* Zr2TiCo2Si3 (Cmc2_1, orthorhombic): DFT-r2SCAN average bond length from Ti to its 15 closest atoms 2.940 Å